Simulation summary

When a surface Si atom (bonded to 3 Co, and to N of the adsorbate; 0.1 Å above the adsorbate-free surface's top heavy atom) beside intact adsorbed SiH3(NEt2) on clean Si-Co-Si trilayer-terminated CoSi₂(111) (coverage 0.91 per nm²) is calculated with RPBE ΔSCF on r²SCAN+rVV10 geometries (remark: its lab check passed, but had no case like this; at best metastable, as a reacted form is lower), the Si 2p3/2 core-electron binding energy (CEBE) from E_F on a scale anchored to one measured line is 99.43 eV and the Si 2p3/2 binding energy shift relative to the substrate peak is -0.06 eV.